DFT results

Crystal; Theory; Remark; Result
a single Ge adatom on Zn(0001); transition-state theory on RPBE with r2SCAN+rVV10's prefactor; "the same calculation in r2SCAN+rVV10 missed its lab check on barriers; only a scale, as the barrier is under 3 kT"; "single-path hopping rate in the most favorable direction at 100 °C 2.1e+11 s⁻¹; single-path hopping rate in the most favorable direction at 250 °C 4.4e+11 s⁻¹; single-path hopping rate in the most favorable direction at 400 °C 6.6e+11 s⁻¹"
single Bi atom adsorbed on monolayer 1T-ZrS2; transition-state theory on r2SCAN+rVV10; "this method missed its lab check on barriers; may depend on the cell and k-mesh; the prefactor is assumed, and may be tenfold off; only a scale, as the barrier is under 3 kT"; single-path hopping rate in the most favorable direction at 400 °C 9e+11 s⁻¹